Ba3Ti2O6 (I4/mmm) was studied in PBEsol, where its volume equals 15.3 Å³ per atom.
Ag2CuAsO4 (P1) was studied in the study of doping limits (r2SCAN, against HSE06's band edges), where its n-type doping limit below the conduction-band bottom equals 0.04 eV, its p-type doping limit above the valence-band top equals -0.28 eV and its lower doping limit equals -0.28 eV.
The (100) surface of Te2O5 (P21) was studied in r²SCAN, where its surface energy equals 0.73 J/m².
Within HSE06, CaZr4O9 (C2/m) is found to have a computed band gap of 3.46 eV.
BaZnGeSe4 (Ama2) was studied in r2SCAN+rVV10, where its volume equals 28.5 Å³ per atom.
Within r²SCAN, LiHgAsO4 (Pnma) is found to have a net moment of 0.00 μB per atom.
Within r2SCAN+rVV10, La3PtSi3 (Imm2) (remark: the magnetic order is undecided) is found to have a net moment of 0.09 μB per atom.
Within r²SCAN, MgNi2Ge2 (Cmcm) is found to have a volume of 15.3 Å³ per atom.